{"formula": "a-HfO₂ with a surface OH coverage of 6.7 per nm²", "case": "reaction [C2H5O]* + Hf(NEtMe)4 → NEtMe* + [C2H5O]Hf(NEtMe)3 (Hf(NEtMe)4 = tetrakis(ethylmethylamido)hafnium) at a full inhibitor layer of ethanol (bound by EtOH + OH* → C2H5O* + H2O; 5.9 per nm²), less one molecule per cell,, 1.19 nm² supercell, gas pressure 10 Pa", "xc": "transition-state theory on optB88-vdW//r²SCAN+rVV10", "remark": "not checked against measurements; one patch of a glass that a learned potential made; the separated products may be too high; with estimated vibrations", "Arrhenius activation energy for desorption of the gaseous product at 250 °C [eV]": 1.16, "common logarithm of k_des in s⁻¹ for the volatile product at 250 °C": 8.3}
{"formula": "clean (111) facet of Cu", "case": "reaction C8H17S* + H2O → OctSH + OH* at a full inhibitor layer of 1-octanethiol (bound by OctSH → C8H17S* + ½ H2; 6.1 per nm²), 1.48 nm² supercell, gas pressure 10 Pa", "xc": "transition-state theory on r²SCAN+rVV10", "remark": "this method missed its lab check on layers' densities and losses", "Arrhenius activation energy for desorption of the gaseous product at 250 °C [eV]": 1.48, "log10 of the pre-exponential factor for product desorption in s⁻¹ at 250 °C": 21.2, "common logarithm of k_des in s⁻¹ for the volatile product at 250 °C": 7.0}
{"formula": "dehydrated a-SiO₂ (1.4 free OH nm⁻², strained and exposed Si)", "case": "bis(ethylcyclopentadienyl)ruthenium adsorbed on a full inhibitor layer of aniline (bound by aniline → C6H6N* + H*; 1.4 per nm²), less one molecule per cell,, cell footprint 1.45 nm²", "xc": "rev-vdW-DF2//r²SCAN+rVV10", "remark": "not checked against measurements; crowded by its periodic images; one patch of a glass that a learned potential made; the slab has a lower form", "adsorption energy for molecular (undissociated) adsorption, negative if favorable [eV]": -1.00}
{"formula": "amorphous Al2O3 with 7.2 OH per nm², carrying the product of O-H* + Ru(acac)2(CO)2 → O-Ru(acac)(CO)2* + Hacac", "case": "reaction Ru(acac)(CO)2* + H2 → RuH(CO)2* + Hacac, 2.22 nm² cell, gas at 10 Pa", "xc": "transition-state theory on HSE06-D3(BJ)//r²SCAN+rVV10", "remark": "not checked against measurements; one patch of a glass that a learned potential made; the slab has a lower form", "log10 of the net rate per site in s⁻¹ at 150 °C, ignoring competing reactions": -1.1, "log10 of the net rate per site in s⁻¹ at 250 °C, ignoring competing reactions": -0.4, "log10 of the net rate per site in s⁻¹ at 350 °C, ignoring competing reactions": 0.0, "log10 of the net rate per site in s⁻¹ at 450 °C, ignoring competing reactions": 0.4}
{"formula": "hydroxylated rutile SnO2(110), with 4.7 terminal OH and 4.7 bridging OH per nm²", "case": "reaction O-H* + MoO2Cl2 → O-MoO2Cl* + HCl, 1.29 nm² cell, gas at 10 Pa", "xc": "transition-state theory on ωB97M-V//r²SCAN+rVV10", "remark": "r2SCAN+rVV10 missed its lab check on sticking probabilities; sensitive to the slab's thickness", "Arrhenius activation energy for reaction from the adsorbed state (250 °C) [eV]": 0.67, "lg(k/s⁻¹) for the reaction starting from the adsorbed state, 250 °C": 6.9, "lg(k_rev/s⁻¹), T = 250 °C": 9.6, "log10 of the reaction probability per surface collision at 250 °C": -1.3}
{"formula": "clean (110) facet of W", "case": "AlCl3 adsorbed on a full inhibitor layer of butanethiol (bound by BuSH → C4H9S* + ½ H2; 6.1 per nm²), cell footprint 1.48 nm²", "xc": "r²SCAN+rVV10", "shortest distance from the molecule's Al to an inhibitor's H [angstrom]": 2.06, "height of the precursor Al atom above the topmost heavy atom of the undisturbed layer [angstrom]": 2.6, "Bader charge of the adsorbate [e]": 0.00}
{"formula": "clean (0001) facet of Ru", "case": "reaction [C5H14NSi]* + Hf(MeCp)2Me2 → Me* + [C5H14NSi]Hf(MeCp)2Me* (Hf(MeCp)2Me2 = dimethylbis(methylcyclopentadienyl)hafnium) at a full inhibitor layer of (dimethylamino)trimethylsilane (bound by SiMe3(NMe2) → SiC5H14N* + ½ H2; 1.9 per nm²), 1.57 nm² supercell, gas pressure 10 Pa", "xc": "transition-state theory on optB88-vdW//r²SCAN+rVV10", "remark": "not checked against measurements; from a constrained structure, not a true saddle; the product can fall back, so it assumes a further step that takes 1 s; the top may be a constrained point on the way into the layer; with estimated vibrations", "log10 of the net rate per site in s⁻¹ at 150 °C, ignoring competing reactions": -12.1, "log10 of the net rate per site in s⁻¹ at 250 °C, ignoring competing reactions": -12.7, "log10 of the net rate per site in s⁻¹ at 350 °C, ignoring competing reactions": -13.0}
{"formula": "β-Si₃N₄(0001) (surface groups per nm²: 6.0 Si-H, 6.0 NH)", "case": "reaction N-H* + RuCp2 → N-Ru(C5H5)* + CpH (RuCp2 = bis(cyclopentadienyl)ruthenium), 1.50 nm² supercell, gas pressure 10 Pa", "xc": "transition-state theory on HSE06-D3(BJ)//r²SCAN+rVV10", "remark": "r2SCAN+rVV10 missed its lab check on sticking probabilities; other bonds change too; with estimated vibrations", "log10 of the net rate per site in s⁻¹ at 150 °C, ignoring competing reactions": -29.3, "log10 of the net rate per site in s⁻¹ at 250 °C, ignoring competing reactions": -23.6, "log10 of the net rate per site in s⁻¹ at 350 °C, ignoring competing reactions": -19.8, "log10 of the net rate per site in s⁻¹ at 450 °C, ignoring competing reactions": -17.1}
{"formula": "clean TiN(100)", "case": "reaction GaMe3 → GaMe2* + Me* (GaMe3 = trimethylgallium) at a full inhibitor layer of butanethiol (bound by BuSH → C4H9S* + ½ H2; 5.6 per nm²), less one molecule per cell,, cell footprint 1.78 nm²", "xc": "rev-vdW-DF2//r²SCAN+rVV10", "remark": "not checked against measurements; from a constrained structure, not a true saddle; the inhibitors move aside, over an unknown barrier; the reference layer relaxed to a lower form", "saddle-point energy relative to the isolated reactants [eV]": 0.88, "surface reaction barrier starting from the adsorbed state [eV]": 1.25, "ΔE_TS, inhibited minus uninhibited surface, each at its best site [eV]": 0.81}
{"formula": "bare cubic TaN(100), distorted", "case": "MoO2Cl2 adsorbed on a full inhibitor layer of pyridine (bound by pyridine → C5H4N* + ½ H2; 5.2 per nm²), less one molecule per cell,, 1.54 nm² cell", "xc": "r²SCAN+rVV10", "remark": "not checked against measurements; the ideal slab's distortion is peculiar to this cell", "adsorption energy for molecular (undissociated) adsorption, negative if favorable [eV]": -3.65}
{"formula": "native oxide of molybdenum, modeled as amorphous MoO₃ with 4.1 OH per nm²", "case": "reaction [C5H5N]* + Ru(tmm)(CO)3 → [C5H5N]Ru(tmm)(CO)2* + CO (Ru(tmm)(CO)3 = tricarbonyl(trimethylenemethane)ruthenium) at a full inhibitor layer of pyridine (bound by pyridine → C5H4N* + H*; 2.0 per nm²), less one molecule per cell,, cell footprint 1.46 nm²", "xc": "rev-vdW-DF2//r²SCAN+rVV10", "remark": "not checked against measurements; a structure isn't fully relaxed; from a constrained structure, not a true saddle; one patch of a glass that a learned potential made", "saddle-point energy relative to the isolated reactants [eV]": 1.83, "surface reaction barrier starting from the adsorbed state [eV]": 2.49}